{"compound": "Ca3HfTi2O9", "space_group": "#164", "method": "MACE-MPA-0 (machine-learned potential)", "atomic volume [Å³ per atom]": 12.5}